DFT results

With PET-OMAD-S (machine-learned potential), we obtain for As incorporated on the P sublattice in orthorhombic IrPTe (space group Pca2_1, orthorhombic) (substitution level 1/8) an energy of substitution of 0.4 eV. With LDA, we obtain for As substituting for S (next to 4 Zn) in Mg3Zn4S2Se5 (space group R3m) (1 in 6) (remark: doubtful: it includes the strain energy of another functional's geometry) an energy of substitution of 2.8 eV. With LDA, we obtain for Pb substituting for Al (next to 1 In and 3 Se) in InGa2AlSe4 (space group P3m1) (1 in 6) (remark: doubtful: it includes the strain energy of another functional's geometry) an energy of substitution of 1.7 eV. With r2SCAN, we obtain for Al incorporated on the Zn sublattice (next to 1 Ge and 4 Zn) in orthorhombic Sr2Zn5Ge3 (space group Cmm2, orthorhombic) (substitution level 1/15) (remark: doubtful) an energy of substitution of 0.0 eV. Calculations on Lu incorporated on the La sublattice in orthorhombic La2Cu2O5 (space group Pbam, orthorhombic) (substitution level 1/8) with PBEsol yield an energy of substitution of 0.5 eV. With HSE06, we obtain for Si incorporated on the Ge sublattice in monoclinic La2NiGeO6 (space group C2/m, monoclinic) (substitution level 1/4) (remark: not the ground state; doubtful: it includes the strain energy of another functional's geometry) an energy of substitution of -3.1 eV. With PET-OMat-S (machine-learned potential), we obtain for In incorporated on the Ge sublattice (site 1 of 4) in trigonal Ni6PtGe4 (space group P3m1, trigonal) (substitution level 1/12) an energy of substitution of 0.3 eV. With rVV10, we obtain for Ge incorporated on the Te sublattice in rhombohedral PtTe (space group R-3m, rhombohedral) (substitution level 1/14) (remark: doubtful) an energy of substitution of 0.3 eV. Calculations on O incorporated on the N sublattice (site 2 of 2) in orthorhombic CdSiN2 (space group Pna2_1, orthorhombic) (substitution level 1/16) with r²SCAN+rVV10 yield an energy of substitution of -1.2 eV. Calculations on Ag incorporated on the Cu sublattice in triclinic Ca4Cu (space group P-1, triclinic) (substitution level 1/6) with PET-OMAD-S (machine-learned potential) (remark: doubtful) yield an energy of substitution of -0.4 eV. Calculations on Sn incorporated on the Al sublattice in rhombohedral Mg3Zn8Al (space group R3m, rhombohedral) (substitution level 1/4) with SevenNet-l3i5 (machine-learned potential) yield an energy of substitution of 0.1 eV. Calculations on Mn incorporated on the vanadium sublattice in trigonal NbVP (space group P31m, trigonal) (substitution level 1/9) with r²SCAN-L (remark: doubtful: it includes the strain energy of another functional's geometry) yield an energy of substitution of 0.3 eV. With HSE06, we obtain for Ce incorporated on the Re sublattice in tetragonal ReSTe (space group I-4m2, tetragonal) (substitution level 1/8) (remark: doubtful: it includes the strain energy of another functional's geometry) an energy of substitution of -1.7 eV. Calculations on Sn incorporated on the Al sublattice in cubic Nb6PtAl (space group Pm-3, cubic) (substitution level 1/4) with r²SCAN+SOC yield an energy of substitution of 0.4 eV. Calculations on Au incorporated on the Si sublattice (site 2 of 2) in 4H-silicon carbide (substitution level 1/16) with r2SCAN yield an energy of substitution of 6.3 eV. With PBEsol, we obtain for Pb substituting for Mg (4-fold site) in Mg2Ge (space group P31m) (1 in 18) an energy of substitution of 1.4 eV. Calculations on Ga incorporated on the Si sublattice in tetragonal CaPdAlSi2 (space group I-4m2, tetragonal) (substitution level 1/18) with HSE06 yield an energy of substitution of 0.0 eV. With PBEsol, we obtain for Pb incorporated on the Hf sublattice in cotunnite hafnium oxide (space group Pnma, orthorhombic) (substitution level 1/8) an energy of substitution of 8.5 eV. With r2SCAN, we obtain for Ga incorporated on the Al sublattice (site 3 of 3) in orthorhombic Sr2Au3AgAl4 (space group C222, orthorhombic) (substitution level 1/12) an energy of substitution of -0.1 eV. With PBEsol, we obtain for Ga incorporated on the Sn sublattice (site 2 of 8) in monoclinic Sn8Ge3Si5 (space group Pm, monoclinic) (substitution level 1/16) an energy of substitution of -0.2 eV. With PBEsol, we obtain for Ag incorporated on the Cd sublattice (site 2 of 2) in trigonal Cd2ZnSe3 (space group P3m1, trigonal) (substitution level 1/8) an energy of substitution of 1.6 eV. With mBEEF, we obtain for Zn incorporated on the Al sublattice (site 3 of 4) in trigonal NbMoCoAl9 (space group P312, trigonal) (substitution level 1/27) (remark: doubtful: it includes the strain energy of another functional's geometry) an energy of substitution of 0.7 eV. Calculations on Lu incorporated on the Pd sublattice in delafossite PdCoO2 (substitution level 1/7) with PBEsol yield an energy of substitution of -3.7 eV. With PET-OMat-S (machine-learned potential), we obtain for Cd incorporated on the Cu sublattice in rhombohedral copper(I) nitrate (space group R-3c, rhombohedral) (substitution level 1/8) an energy of substitution of -0.7 eV. With PBEsol, we obtain for Pb incorporated on the Ti sublattice (10-fold site) in tetragonal Ti3Cu4 (space group I4/mmm, tetragonal) (substitution level 1/15) an energy of substitution of 1.3 eV. Calculations on Sr substituting for Ca in CaAu2Al (space group R-3m) (1 in 8) with r2SCAN yield an energy of substitution of 0.0 eV. With r2SCAN, we obtain for Te incorporated on the Se sublattice in rhombohedral Sc5SeS4 (space group R-3m, rhombohedral) (substitution level 1/4) an energy of substitution of 1.4 eV. Calculations on B substituting for N in Ni3ZnN (space group Pm-3m) (1 in 8) with MS-PBEl (remark: doubtful: it includes the strain energy of another functional's geometry) yield an energy of substitution of -0.1 eV. Calculations on Na incorporated on the Ca sublattice in monoclinic BaCaMg (space group C2/m, monoclinic) (substitution level 1/12) with r2SCAN yield an energy of substitution of 0.1 eV. Calculations on Si incorporated on the As sublattice (5-fold site) in triclinic HfZrTiPdNi3As4 (space group P1, triclinic) (substitution level 1/12) with MACE-MPA-0 (machine-learned potential) yield an energy of substitution of 0.3 eV. With PBEsol, we obtain for W incorporated on the Bi sublattice in tetragonal Cu3BiSe4 (space group I-42m, tetragonal) (substitution level 1/4) an energy of substitution of 0.8 eV. Calculations on Ge incorporated on the Sn sublattice in monoclinic Tl2Sn2S3 (space group C2/c, monoclinic) (substitution level 1/8) with PBEsol yield an energy of substitution of 0.4 eV.